Computed values

| compound | space group | case | method | remark | result |
|---|---|---|---|---|---|
| Hf1 N2 Tm1 (001) | P4/mmm | - | DFT-r2SCAN | - | γ_surf 1.5 J/m² |
| N5 Ti6 (101) | C2/m | - | DFT-r2SCAN | - | work function 2.9 eV |
| MnFe3O5 | Cmcm | - | r2SCAN+U | the magnetic order is undecided | maximum local magnetic moment 4.15 μ_B; magnetization 0.00 T; energy by which FM order is favored over the best competing order -111 meV per magnetic atom |
| Mg13Pt2 | P-1 | - | DFT-r2SCAN | - | formation energy E_f of the most favorable swap defect between two different elements 0.89 eV |
| Nb6OsPd | I4/mmm | (101) surface | DFT-r2SCAN | - | γ_surf 2.4 J/m² |
| Ge1 Nd1 Pd2 (101) | Pnma | - | RPBE | on (101), with the saddle 0.37 eV below the gas | dissociative adsorption barrier of gas-phase H₂S (RPBE) 0.00 eV |
| Ge1 Ni3 Ti2 (112̄0) | P6₃/mmc | - | DFT-r2SCAN | - | γ_surf 2.2 J/m² |
| KTP-type silver titanyl phosphate | - | - | DFT-r2SCAN | - | calculated density 4.27 g/cm3; energy above the convex hull of competing phases 17 meV/atom; E_coh 5.51 eV/atom |
| Ga2 Ta1 (311) | Cmmm | - | DFT-r2SCAN | - | work function 4.5 eV |
| strontium metatantalate | Pbam | - | DFT-r2SCAN | - | net spin moment 0.0 μ_B/atom |
| Zr8GeSi7O32 | I-4 | - | PBE0 | - | calculated energy band gap 6.8 eV |
| O1 Ti3 Zn1 (130) | Cmcm | - | DFT-r2SCAN | - | γ_surf 1.8 J/m² |
| Ir3 Li5 | Fmmm | - | DFT-r2SCAN | - | calculated density 9.40 g/cm3; energy above the convex hull of competing phases 140 meV/atom; E_coh 3.81 eV/atom; D(EF) 0.34 per eV per atom |
| K2Cu(C2H3O2N3)2·4H2O | P21/c | - | DFT-r2SCAN | - | elongation of the Wulff shape 1.116; flatness of the Wulff construction 1.92; area fraction of the dominant facet family in the Wulff shape 31 %; weighted surface energy of the Wulff shape 0.22 J/m²; E_f of a 5 nm nanoparticle -0.800 eV/atom; sphericity Ψ of the equilibrium particle shape 0.83 |
| ordered Sc₀.₂₅Al₀.₇₅N | Cm | Ni(Al) | the study of a defect (r2SCAN, along one configuration coordinate) | - | FWHM of the defect emission band at 300 K 0.52 eV; total Huang-Rhys (HR) factor of the defect centre 7.0 |
| V5Mn4Os | P4/mmm | - | DFT-PBEsol | - | rigidity modulus 128 GPa; Young's modulus 334 GPa |
| α-bismuth oxide | P2₁/c | - | the study of doping limits (r2SCAN+rVV10, against HSE06's band edges) | - | p-type doping limit above the VBM 0.70 eV |
| Fe3Te3O9(TeO3) | P21/c | - | r2SCAN+U | - | heat of formation -1.3 eV/atom |
| B1 Ta4 Zn1 | P4/nbm | - | DFT-r2SCAN | - | volume per atom 15 Å³/atom |
| F6 Pd1 Sn1 (011̄2) | R3̄ | - | r2SCAN+rVV10 | - | electron affinity at the semilocal level 6.35 eV; ionization potential (semilocal DFT) 8.80 eV |
| ordered CdTe₀.₂₅Se₀.₂₅S₀.₅ (103) | I4̄2m | - | r2SCAN+rVV10 | - | γ_surf 0.6 J/m² |
| scandium niobate | C2/m | - | DFT-HSE06 | - | heat of formation -3.2 eV/atom |
| Ba2 La2 Mg1 O12 Ti3 | R3̄m | - | DFT-r2SCAN | - | net spin moment 0.0 μ_B/atom |
| ordered BeCdGe₂As₀.₁₂₅P₃.₈₇₅ (11̄0) | P1 | - | DFT-r2SCAN | - | γ_surf 0.8 J/m² |